Simulation summary

A (1 1 1)-oriented surface of ordered CdSb0.75As0.25 (space group P2_1) was studied in r²SCAN+rVV10, where its surface energy per unit area equals 0.56 J/m².
Within r2SCAN meta-GGA, a (0 0 1)-oriented surface of tetragonal Pt2Si is found to have a surface energy per unit area of 1.53 J/m².
Within r2SCAN meta-GGA, the (211) surface of K2BiNbO6 (space group Fm-3m) is found to have a surface energy per unit area of 0.79 J/m².
Within r²SCAN+rVV10, the (111) surface of Hg2GeSe4 (space group Fddd) (remark: perhaps lowered by a distortion) is found to have a surface energy per unit area of 0.18 J/m².
A (11-20)-oriented surface of Ta16CuGa7C4 (space group R3m) was studied in r2SCAN meta-GGA, where its surface energy per unit area equals 2.58 J/m².
Within r²SCAN+U, the (130) surface of Fe2MoO6 (space group Pbcn) is found to have a surface energy per unit area of 0.85 J/m².
Within r²SCAN+rVV10, a (1 0 0)-oriented surface of Cs2AlBi2 (space group Pnma) is found to have a surface energy per unit area of 0.26 J/m².
The (110) surface of W3Tc (space group Fm-3m) was studied in r2SCAN meta-GGA, where its surface energy per unit area equals 3.22 J/m².
Within r2SCAN meta-GGA, a (10-13)-oriented surface of Sc2SiBSe (space group P-6m2) is found to have a surface energy per unit area of 1.39 J/m².
Within r2SCAN meta-GGA, a (1 3 0)-oriented surface of Ti2MoC3 (space group Immm) is found to have a surface energy per unit area of 1.53 J/m².
Within r2SCAN meta-GGA, a (10-11)-oriented surface of BaCa2SbN (space group P6_3/mmc) (remark: may be polar) is found to have a surface energy per unit area of 0.82 J/m².
The (101) surface of Sr2NbO4 (space group I4/mmm) was studied in DFT (PBEsol), where its surface energy per unit area equals 0.86 J/m².
The (100) surface of Zn2SiO4-III (space group Pnma) was studied in r²SCAN+rVV10, where its surface energy per unit area equals 1.11 J/m².
Within DFT (PBEsol), a (2 1 0)-oriented surface of LiPd2As (space group Fm-3m) (remark: perhaps lowered by a distortion) is found to have a surface energy per unit area of 0.92 J/m².
Within r2SCAN meta-GGA, a (1 0 0)-oriented surface of Cu12Si3S8 (space group Fm-3m) is found to have a surface energy per unit area of 0.28 J/m².
Within r2SCAN meta-GGA, the (110) surface of AuSi2As2P (space group Cmc21) is found to have a surface energy per unit area of 0.47 J/m².
A (0 0 1)-oriented surface of Zn2Te3O8 (space group C2/c) was studied in r2SCAN meta-GGA, where its surface energy per unit area equals 0.38 J/m².
A (0 1 1)-oriented surface of Rb2MnZr3O2F12 (space group Imm2) was studied in r²SCAN+U+rVV10, where its surface energy per unit area equals 0.58 J/m².
A (1 0 1)-oriented surface of Fe2CoPt (space group P4/mmm) was studied in r2SCAN meta-GGA, where its surface energy per unit area equals 2.24 J/m².
The (210) surface of NiBeSi (space group F-43m) (no spin) was studied in r2SCAN meta-GGA, where its surface energy per unit area equals 1.46 J/m².
Within r2SCAN meta-GGA, a (1 0 0)-oriented surface of PrNi5P2 (space group Immm) (no spin) is found to have a surface energy per unit area of 1.56 J/m².
A (10-15)-oriented surface of GaGeSe (space group P3m1) was studied in r²SCAN+D4 (remark: perhaps lowered by a distortion), where its surface energy per unit area equals 0.58 J/m².
Within r2SCAN meta-GGA, a (0001)-oriented surface of Tm6BiO12 (space group R-3) is found to have a surface energy per unit area of 0.96 J/m².
Within DFT-LDA, the (111) surface of ErHg2Cd (space group Fm-3m) is found to have a surface energy per unit area of 1.11 J/m².
Within r²SCAN+rVV10, a (1 0 0)-oriented surface of Be2ClF7 (space group Cc) is found to have a surface energy per unit area of 0.28 J/m².
Within r2SCAN meta-GGA, the (001) surface of NaAlSi6O(CN2)4N6 (space group P21) is found to have a surface energy per unit area of 0.91 J/m².
A (3 1 0)-oriented surface of Mg4Ti5N9 (space group C2/m) was studied in r2SCAN meta-GGA, where its surface energy per unit area equals 1.25 J/m².
A (0 0 1)-oriented surface of WO3 (space group P4/nmm) was studied in r²SCAN+rVV10, where its surface energy per unit area equals 0.52 J/m².
Within r2SCAN meta-GGA, the (104) surface of TiNb2Cu (space group P4/nmm) is found to have a surface energy per unit area of 2.05 J/m².
A (0 0 1)-oriented surface of BaLa2Sc2Ru2As2O5 (space group I4/mmm) was studied in r2SCAN meta-GGA, where its surface energy per unit area equals 1.01 J/m².
Within r2SCAN meta-GGA, a (0 1 0)-oriented surface of RaHg (space group Cmcm) is found to have a surface energy per unit area of 0.33 J/m².
Within r2SCAN meta-GGA, a (10-12)-oriented surface of ZrAg2 (space group P6/mmm) is found to have a surface energy per unit area of 1.47 J/m².